Formula; Space group; Case; Method; Remark; Result
4H-SiC(0001) slab with one OH adsorbed on every first-layer Si atom; -; band of the O-H stretch of hydrogen-bonded OH bonded to Si (12 modes per cell), 1.0 nm² cell; rev-vdW-DF2; an idealized termination; mean length of the bonds involved in the stretch 0.983 Å
amorphous In-Ga-Zn-O (In:Ga:Zn = 4:2:3); -; "O atom (bonded to 4 In; 3.84 Å from the defect) at interstitial H (charge -1; as a hydroxyl; nearest metals Zn at 2.4 Å, In at 2.6 Å, In at 2.6 Å, In at 3.0 Å and In at 3.0 Å)"; LAK on r2SCAN geometries; "such values missed their lab check; a learned potential made the glass; it may ionize in a larger cell; metals trap two of the electrons, and in HSE06 such forms are almost never as stable as charge +1; includes a lasting rearrangement of the glass"; ¹⁷O QCC (C_Q) 2.45 MHz
N2 on the (111) surface of molybdenum; -; -; optB88-vdW//rev-vdW-DF2; the same calculation in rev-vdW-DF2 missed its lab check; "ΔE_ads (negative for stable adsorption) -1.26 eV; formation energy ΔEf with respect to gaseous NH3 and H2 0.29 eV"
one Cu atom on free-standing pristine monolayer 1T-HfS2; -; where it lands; r2SCAN+rVV10; the spin state depends on the k-mesh; "Hirshfeld spin moment of Cu 0.02 μ_B; net spin magnetization 1 μ_B"
gas-phase dissociative electron attachment e⁻ + BMeF2 → BMeF⁻ + F; -; -; B2GP-PLYP-D3(BJ)//ωB97X-D3(BJ); not checked against measurements; thermochemical threshold at 0 K 7.10 eV
Al(C2H5)3F adsorbed on Al/Rh-terminated RhAl(110); -; -; RPBE//rev-vdW-DF2; "the same calculation in rev-vdW-DF2 missed its lab check; a bond is so stretched that an adsorbate may be little more than its pieces"; ΔE_form (ref. Al(s), CH4(g), HF(g), H2(g)) 4.07 eV
gaseous Al(NMe2)⁺; -; doublet, cation of: (dimethylamido)aluminium; ωB97X-D3(BJ); -; interatomic distance d(Al-N) 2.068 Å
ferroelectric LiTaO3; R3c; Sb on Ta's site; DD-RSH-CAM; "the carriers may be the host's own; a charge may not be stable"; q_max (stable charge states) 2 e